First-principles data

| Crystal | Symmetry | Case | Theory | Remark | Result |
|---|---|---|---|---|---|
| monoclinic ZrO₂ | - | rhodium-for-zirconium substitution, charge +2, spin 3/2, about C1 symmetry, nucleus: O with 3 Zr at 2.18 to 2.25 Å and 1 O at 2.49 Å, 2.87 Å from the atom with the most spin | DD-PBE0 on HSE06 geometries | a lower, rearranged state exists | isotropic hyperfine interaction with the oxygen-17 nucleus -14.7 MHz; ¹⁷O anisotropic HFCC A_aniso (A∥ = A_iso + 2A_aniso) -39.6 MHz; ¹⁷O nuclear quadrupole coupling e²Qq/h -12.7 MHz; N↑ − N↓ in the atom's Voronoi cell 0.774 electrons |
| alpha-Al2O3 | R-3c | C on O's site next to Zr on Al's site, charge 0, spin 1/2, about C1 symmetry, nucleus: O with 3 Al at 1.84 to 1.98 Å and 1 Zr at 2.08 Å, 4.05 Å from the atom with the most spin | PBEsol on HSE06 geometries | - | isotropic hyperfine interaction with the oxygen-17 nucleus -17.1 MHz; ¹⁷O anisotropic HFCC A_aniso (A∥ = A_iso + 2A_aniso) -6.14 MHz; ¹⁷O nuclear quadrupole coupling e²Qq/h 2.17 MHz; N↑ − N↓ in the atom's Voronoi cell 0.035 electrons |
| m-HfO₂ | - | sulfur-for-oxygen substitution paired with a sulfur-for-oxygen substitution, charge +1, spin 1/2, on the O site with 3 Hf at a mean 2.08 Å and the O site with 3 Hf at a mean 2.08 Å, about C1 symmetry, nucleus: O with 3 Hf at 2.08 to 2.12 Å, 2.6 Å from the atom with the most spin | r2SCAN on HSE06 geometries | this charge is never the stable one; in a test radical the isotropic part was over 25% off the all-electron value | isotropic hyperfine interaction with the oxygen-17 nucleus -17.0 MHz; ¹⁷O anisotropic HFCC A_aniso (A∥ = A_iso + 2A_aniso) -7.12 MHz |
| rutile GeO₂ | - | cadmium-for-germanium substitution, charge 0, spin 1, about D2h symmetry, nucleus: O with 2 Ge at 1.84 to 1.87 Å and 1 Cd at 2.06 Å, 2.06 Å from the atom with the most spin, mean of 4 alike | PBEsol on HSE06 geometries | not a gapped ground state in this method | isotropic hyperfine interaction with the oxygen-17 nucleus -15.1 MHz; ¹⁷O anisotropic HFCC A_aniso (A∥ = A_iso + 2A_aniso) -16.4 MHz; ¹⁷O nuclear quadrupole coupling e²Qq/h 8.41 MHz; N↑ − N↓ in the atom's Voronoi cell 0.207 electrons |
| ordered Hf₀.₅Zr₀.₅O₂ | Pc, monoclinic | gallium-for-hafnium substitution paired with a gallium-for-hafnium substitution, polar orthorhombic phase, Hf and Zr in alternate (001) planes, charge -1, spin 1/2, about C1 symmetry, nucleus: O with 2 Hf at 2.04 to 2.14 Å and 1 Zr at 2.15 Å, 4.92 Å from the atom with the most spin | HSE06 | this charge is never the stable one | isotropic hyperfine interaction with the oxygen-17 nucleus -3.25 MHz; ¹⁷O anisotropic HFCC A_aniso (A∥ = A_iso + 2A_aniso) -2.83 MHz; ¹⁷O nuclear quadrupole coupling e²Qq/h 1.44 MHz; nuclear quadrupole coupling asymmetry η 0.49; N↑ − N↓ in the atom's Voronoi cell 0.016 electrons; site-projected net spin of p character (PAW sphere) 0.014 electrons |
| MgO | - | gallium-for-magnesium substitution paired with a gallium-for-magnesium substitution, charge -1, spin 1/2, about C2h symmetry, nucleus: O with 5 Mg at 2.01 to 2.15 Å and 1 Ga at 2.23 Å, 2.23 Å from the atom with the most spin, mean of 4 alike | DD-PBE0 on HSE06 geometries | this charge is never the stable one | isotropic hyperfine interaction with the oxygen-17 nucleus -55.7 MHz; ¹⁷O anisotropic HFCC A_aniso (A∥ = A_iso + 2A_aniso) -7.68 MHz; ¹⁷O nuclear quadrupole coupling e²Qq/h -0.45 MHz; N↑ − N↓ in the atom's Voronoi cell 0.047 electrons |
| HfSiO₄ | I4₁/amd, tetragonal | fluorine-for-oxygen substitution paired with a titanium-for-hafnium substitution, charge -1, spin 1, about Cs symmetry, nucleus: O with 1 Si at 1.60 Å, 1 Ti at 2.11 Å and 1 Hf at 2.13 Å, 2.11 Å from the atom with the most spin | DD-PBE0 on HSE06 geometries | - | isotropic hyperfine interaction with the oxygen-17 nucleus 5.14 MHz; ¹⁷O anisotropic HFCC A_aniso (A∥ = A_iso + 2A_aniso) -0.19 MHz; ¹⁷O nuclear quadrupole coupling e²Qq/h -2.63 MHz; N↑ − N↓ in the atom's Voronoi cell 0.041 electrons |
| anatase TiO₂ | I4₁/amd, tetragonal | manganese-for-titanium substitution, charge -2, spin 5/2, about D2d symmetry, nucleus: O with 2 Ti at 1.83 to 1.91 Å and 1 Mn at 2.05 Å, 2.05 Å from the atom with the most spin, mean of 4 alike | HSE06 | - | isotropic hyperfine interaction with the oxygen-17 nucleus -8.87 MHz; ¹⁷O anisotropic HFCC A_aniso (A∥ = A_iso + 2A_aniso) -0.72 MHz; ¹⁷O nuclear quadrupole coupling e²Qq/h -0.68 MHz; nuclear quadrupole coupling asymmetry η 0.12; N↑ − N↓ in the atom's Voronoi cell 0.037 electrons; atomic s spin population ρs (PAW sphere) 0.004 electrons |